Computed values

Within PET-OMat-S (machine-learned potential), a neutral tin-site vacancy (V_Sn) (next to 6 Se) in a sheet of Sn3SSe5 (27-atom simulation cell, with respect to the elemental phases) is found to have a formation enthalpy of 3.72 eV. Within PBEsol, TaNb3C4 (R-3m) is found to have a DOS within ~0.2 eV of E_F of 0.358 states/eV per atom. Hf3TiSe8 (C2/m) was studied in LDA (remark: doubtful: it includes the strain energy of another functional's geometry), where its enthalpy of formation equals -1.26 eV/atom. Within PBEsol, tellurium substituting for phosphorus (Te_P) (site 1 of 4) in InGa3P4 (R3m) (sublattice concentration 1/16) is found to have a computed widest band gap in the vicinity of the Fermi level of 0.782 eV and a computed occupied-unoccupied gap of 0.000 eV.